Calculated properties

Calculations on the (110) surface of Sr2MgRhO6 (I4/m) (ending in O over MgRhO2, from the bulk band edges) with r²SCAN yield an ionization potential of 6.1 eV. Calculations on a (101) slab of C11H18CdO10 (P-1) (terminated by H (out of H3O) over H2O (out of H3O) and O, from the bulk band edges) with r²SCAN+rVV10 yield an ionization potential of 5.5 eV. Calculations on a (11-20) slab of 33R-silicon carbide (terminated by SiC over SiC, from the bulk band edges) with HSE06 yield an ionization potential of 6.5 eV. When SiC (phase not stated) is measured, the ionisation energy is 6.5 eV (approximate value). With r²SCAN+rVV10, we obtain for a (001) slab of MgHgCd2S4 (I-42m) (terminated by half a layer of Cd over 2 S, from the bulk band edges) an ionization potential of 5.9 eV. With r²SCAN, we obtain for a (100) slab of pyrite-type zinc diselenide (terminated by Se over Zn, from the bulk band edges) an ionization potential of 5.0 eV. With HSE06, we obtain for a (01-12) slab of Sr3MoO6 (R-3) (terminated by Sr over 2 O and Sr, from the bulk band edges) an ionization potential of 5.1 eV. Calculations on a (001) slab of Zn2Fe2OTe3 (P-4m2) (terminated by half a layer of Te over Fe, Te and Fe, from the bulk band edges) with HSE06 yield an ionization potential of 6.3 eV. With HSE06, we obtain for a (010) slab of Cs2Li3GaO4 (Ibam) (terminated by Li over Cs, from the bulk band edges) an ionization potential of 3.5 eV. Calculations on a (111) slab of C8H4N4O2Pb (C222_1) (terminated by H over 2 N, from the bulk band edges) with r²SCAN+rVV10 yield an ionization potential of 6.6 eV. With r²SCAN+U, we obtain for the (110) surface of Sr2MnO4 (I4/mmm) (ending in half a plane of O over Sr2MnO2, from the bulk band edges) an ionization potential of 5.8 eV. With HSE06, we obtain for a (10-10) slab of K3Mo2Br9 (P6_3/m) (terminated by half a layer of KBr over Br, from the bulk band edges) an ionization potential of 6.0 eV. With r²SCAN+U, we obtain for the (10-11) surface of SrMgCoF6 (P-31c) (ending in F (out of SrF2) over Co and F, from the bulk band edges) an ionization potential of 6.7 eV. With HSE06, we obtain for a (010) slab of strontium germanate (P-1) (terminated by 3 O over 2 Sr, from the bulk band edges) an ionization potential of 6.9 eV. With r²SCAN+U, we obtain for the (0001) surface of Cs2NaCrF6 (R-3m) (ending in half a plane of Na over CsF3, from the bulk band edges) an ionization potential of 3.8 eV. Calculations on a (110) slab of Cr(BF4)2 (C2/c) (terminated by F over 3 F, from the bulk band edges) with r²SCAN+U yield an ionization potential of 7.5 eV. Calculations on a (100) slab of Ba2AlS4 (P-1) (terminated by S over AlS, from the bulk band edges) with HSE06 yield an ionization potential of 5.6 eV.